TlYTe2 (R-3m), H interstitial
functional: the study of a defect (r²SCAN+rVV10, against HSE06's band edges)
energy of formation of the defect with the Fermi energy at the gap centre, in the growth limit that favours it: 1.10 eV

YSbSi2As8Te6 (P3), H interstitial
functional: the study of a defect (r²SCAN+rVV10, against HSE06's band edges)
energy of formation of the defect with the Fermi energy at the gap centre, in the growth limit that favours it: 1.35 eV

Al7Si28BC28N8 (P3m1), Sc on Si's site
functional: the study of a defect (r²SCAN, against HSE06's band edges)
energy of formation of the defect with the Fermi energy at the gap centre, in the growth limit that favours it: 3.02 eV

CsTlTi2O5 (P2_1/c), Al atom occupying a Ti lattice site
functional: the study of a defect (r²SCAN, against HSE06's band edges)
energy of formation of the defect with the Fermi energy at the gap centre, in the growth limit that favours it: 0.83 eV

CuZnBeAlTe4 (I-4), H interstitial
functional: the study of a defect (r²SCAN+rVV10, against HSE06's band edges)
energy of formation of the defect with the Fermi energy at the gap centre, in the growth limit that favours it: 1.38 eV

Na3GeTe3 (P2_1/c), H interstitial
functional: the study of a defect (r²SCAN+rVV10, against HSE06's band edges)
energy of formation of the defect with the Fermi energy at the gap centre, in the growth limit that favours it: 1.53 eV
formation energy of H_i⁺ at the VBM: 0.50 eV

Be2TeSe (Pca2_1), As atom occupying a Se lattice site
functional: the study of a defect (r²SCAN+rVV10, against HSE06's band edges, with one trapped carrier's self-interaction removed)
energy of formation of the defect with the Fermi energy at the gap centre, in the growth limit that favours it: -0.20 eV

YAgBr2Cl2 (Cmmm), Ca atom occupying an Y lattice site
functional: the study of a defect (r²SCAN, against HSE06's band edges, with one trapped carrier's self-interaction removed)
energy of formation of the defect with the Fermi energy at the gap centre, in the growth limit that favours it: 0.19 eV

Ba2GaTaO6 (Fm-3m), interstitial Cu
functional: the study of a defect (r²SCAN, against HSE06's band edges)
energy of formation of the defect with the Fermi energy at the gap centre, in the growth limit that favours it: 4.67 eV
E_f(Cu_i) at EF = E_VBM + Eg/2 with μ_Cu at its elemental value: 4.67 eV

Mg2Sn2As3P (C2), interstitial H
functional: the study of a defect (r²SCAN+rVV10, against HSE06's band edges)
energy of formation of the defect with the Fermi energy at the gap centre, in the growth limit that favours it: 1.35 eV

SrMg2As2 (P-3m1), Si atom occupying an As lattice site
functional: the study of a defect (r²SCAN+rVV10, against HSE06's band edges, with one trapped carrier's self-interaction removed)
energy of formation of the defect with the Fermi energy at the gap centre, in the growth limit that favours it: 0.70 eV

MgAl2SnN4 (Pc), Li atom occupying a Mg lattice site
functional: the study of a defect (r²SCAN+rVV10, against HSE06's band edges, with one trapped carrier's self-interaction removed)
energy of formation of the defect with the Fermi energy at the gap centre, in the growth limit that favours it: 1.69 eV

CdZnBe3S5 (P1), P atom occupying a S lattice site
functional: the study of a defect (r²SCAN+rVV10, against HSE06's band edges, with one trapped carrier's self-interaction removed)
energy of formation of the defect with the Fermi energy at the gap centre, in the growth limit that favours it: 0.87 eV

K4NbAlAs4 (I222), H interstitial
functional: the study of a defect (r²SCAN+rVV10, against HSE06's band edges)
energy of formation of the defect with the Fermi energy at the gap centre, in the growth limit that favours it: 1.56 eV

KDyTe2 (R-3m), H interstitial
functional: the study of a defect (r²SCAN+rVV10, against HSE06's band edges)
energy of formation of the defect with the Fermi energy at the gap centre, in the growth limit that favours it: 1.92 eV
formation energy of H_i⁺ at the VBM: 1.17 eV

AlTaO4 (Pbcn), interstitial F
functional: the study of a defect (r²SCAN, against HSE06's band edges)
energy of formation of the defect with the Fermi energy at the gap centre, in the growth limit that favours it: 4.13 eV
E_f(F_i) at EF = E_VBM + Eg/2 with μ_F at its elemental value: 1.23 eV

Be4Se3S (P-43m), Li atom occupying a Be lattice site
functional: the study of a defect (r²SCAN, against HSE06's band edges, with one trapped carrier's self-interaction removed)
energy of formation of the defect with the Fermi energy at the gap centre, in the growth limit that favours it: 0.26 eV

LiAl7As6S2 (P-4m2), Ge on As's site
functional: the study of a defect (r²SCAN+rVV10, against HSE06's band edges, with one trapped carrier's self-interaction removed)
energy of formation of the defect with the Fermi energy at the gap centre, in the growth limit that favours it: 0.65 eV

AlSi3C3N (P3m1), Be on Al's site
functional: the study of a defect (r²SCAN, against HSE06's band edges, with one trapped carrier's self-interaction removed)
energy of formation of the defect with the Fermi energy at the gap centre, in the growth limit that favours it: 0.66 eV

GaSb3O6 (P-1), Sn atom occupying a Sb lattice site
functional: the study of a defect (r²SCAN, against HSE06's band edges)
energy of formation of the defect with the Fermi energy at the gap centre, in the growth limit that favours it: 1.06 eV

K3SbO (P-1), H interstitial
functional: the study of a defect (r²SCAN+rVV10, against HSE06's band edges)
energy of formation of the defect with the Fermi energy at the gap centre, in the growth limit that favours it: 1.01 eV

Cu2MgHfTe4 (P-42m), interstitial H
functional: the study of a defect (r²SCAN+rVV10, against HSE06's band edges)
energy of formation of the defect with the Fermi energy at the gap centre, in the growth limit that favours it: 1.55 eV

ScIn5GaAl5TeS17 (P1), Be atom occupying an Al lattice site
functional: the study of a defect (r²SCAN, against HSE06's band edges, with one trapped carrier's self-interaction removed)
energy of formation of the defect with the Fermi energy at the gap centre, in the growth limit that favours it: 0.54 eV

Cu7HgTeI7 (R3m), H interstitial
functional: the study of a defect (r²SCAN, against HSE06's band edges)
energy of formation of the defect with the Fermi energy at the gap centre, in the growth limit that favours it: 1.51 eV